First-principles data

compound & symmetry & system & theory & remark & result \\
\hline
LiCuO$_{2}$ & I4$_{1}$/amd & - & r2SCAN+U & - & V/N 8 Å³/atom \\
Sc$_{3}$C$_{4}$ & I4/m & - & DFT (PBEsol) & - & V/N 12 Å³/atom \\
Al$_{15}$Si$_{3}$P$_{11}$ & Pmm2 & - & DFT (r2SCAN) & - & E$_{form}$ -0.5 eV atom⁻¹ \\
indium oxide hydroxide & Pmn2$_{1}$ & - & r2SCAN+rVV10 & - & rigidity modulus 68 GPa; E 176 GPa \\
MgCdS$_{2}$ & P$\bar{4}$m2 & - & DFT (r2SCAN) & - & compression modulus 60 GPa \\
AgMgF$_{5}$ & C2/c & - & r2SCANh & - & net magnetic moment μ 0.0 Bohr magnetons per atom \\
NaAl$_{4}$W$_{3}$Re$_{4}$O$_{27}$ & Pc & - & DFT (r2SCAN) & - & variation of reflectance R with polarisation at 633 nm 30 points; average interband ε$_{2}$ from 800 to 2500 nm 8.6; ⟨σ$_{abs}$⟩/V over the 700–1350 nm band for a small sphere in H₂O 43.3 μm² per μm³; ⟨σ$_{abs}$⟩/V over the 400–700 nm band for a small sphere in H₂O 3.0 μm² per μm³ \\
(10$\bar{1}$7)-oriented TlPb$_{2}$LaSnSe$_{4}$S surface & R3m & - & DFT (r2SCAN) & - & surface energy per unit area 0.3 J/m^2 \\
BeAl2Ta2O9 & Cc & (100) surface & DFT (r2SCAN) & may be polar & surface energy per unit area 1.5 J/m^2 \\
(0001)-oriented Ir$_{2}$Ga$_{2}$Si surface & P$\bar{3}$m1 & - & DFT (PBEsol) & - & E$_{vac}$ − E$_{F}$ 4.6 eV \\
Ba$_{2}$AuP & Fm$\bar{3}$m & - & hybrid DFT (HSE06) & - & V/N 31 Å³/atom \\
HfTaCo & P4/mbm & - & DFT (r2SCAN) & - & calculated bandgap 0.0 eV \\
LiCuB$_{3}$N$_{3}$I$_{2}$ & P2 & - & hybrid DFT (HSE06) & - & calculated bandgap 4.1 eV \\
Sr$_{2}$Mg$_{2}$Ge$_{3}$ & Cmcm & - & r2SCAN, from the Fermi surface & - & ⟨ħω_p⟩ 1.64 eV \\
Zr4BeB7 & P6/mmm & - & DFT (r2SCAN) & - & rigidity modulus 223 GPa; E 503 GPa \\
Ca$_{4}$YN$_{3}$ & R$\bar{3}$m & - & DFT (r2SCAN) & - & calculated bandgap 0.0 eV \\
Na$_{2}$SrN$_{6}$ & Immm & - & DFT (r2SCAN) & - & mass per unit volume 2.82 g cm⁻³; signed distance to the hull of all other phases (positive above) 70 meV atom⁻¹; cohesive energy 3.87 eV atom⁻¹; total DOS at the Fermi energy 0.38 per eV per atom \\
sodium cuprate(III) & Pnnm & temperature: 300 & Boltzmann equation in PET-MAD, on a structure that the potential relaxed and DFT didn't & - & MLIP-BTE fraction of phonon thermal conductivity arising from intermode tunneling at 300 K 2.25 %; four-phonon scattering fraction for heat-carrying phonons at 300 K (BTE, MLIP) 9.8 %; thermal-conductivity-weighted median phonon mean free path at 300 K from the BTE with a machine-learning interatomic potential 15.0 nm; phonon thermal conductivity along a at 300 K from the BTE with MLIP force constants 4.23 W/(m K); MLIP-BTE κ$_{l}$ ∥ b at 300 K 5.31 W/(m K); κ$_{L}$ along c at 300 K (MLIP-BTE) 28.61 W/(m K) \\
TiSiTe & P4/nmm & spin-orbit: if heavy & the Boltzmann equation for a metal (on r2SCAN's electron-phonon coupling, with PBEsol's spin-orbit correction) & relaxed again to a c axis 8% longer than its try's & r2SCAN electron-phonon resistivity at 300 K, SOC-corrected where applicable 21.56 micro-ohm cm; r2SCAN electron mean free path at 300 K, including any spin-orbit correction 13.1 nm \\
TiIr$_{2}$Be & Fm$\bar{3}$m & - & Meep, on r2SCAN & - & extinction ratio of the wire grid at 365 nm 53.1 dB; pass-axis transmittance of the wire grid at 365 nm 55 % \\
Li$_{6}$C$_{3}$Cl$_{2}$ & P2$_{1}$/c & temperature: 300 & DFT (r2SCAN) & - & lattice thermal conductivity κ$_{L}$ in the c direction at 300 K from the phonon BTE with the r2SCAN functional 2.07 W/(m K) \\
lithium iodide & P4/nmm & - & r2SCAN+D4 & - & lowest optical phonon frequency at Γ 69 1/cm; maximum phonon frequency ω$_{max}$ at Γ (with NAC) 334 1/cm; smallest eigenvalue of the total (electronic + ionic) static dielectric tensor 4.00 \\
(10$\bar{1}$1)-oriented Sc$_{5}$Se$_{4}$ surface & R$\bar{3}$m & - & DFT (PBEsol) & - & surface energy per unit area 0.9 J/m^2 \\
CsAgCuNbTe$_{4}$ & Ama2 & temperature: 300 & hybrid DFT (HSE06) & - & largest eigenvalue of the κ$_{l}$ tensor at 300 K (HSE06 + BTE) 0.40 W/(m K); mean lattice contribution to the thermal conductivity at 300 K with all elements monoisotopic (Boltzmann equation, HSE06) 0.26 W/(m K); relative weight of the four-phonon channel in the scattering of phonons that carry heat, from HSE06-based Boltzmann transport at 300 K 25.4 %; HSE06 BTE mean free path Λ$_{50}$ at 50% thermal conductivity accumulation at 300 K 5.9 nm; aa component of the lattice thermal conductivity tensor at 300 K (phonon Boltzmann equation, DFT-HSE06) 0.24 W/(m K); BTE-calculated LTC along the b axis at 300 K using HSE06 0.13 W/(m K) \\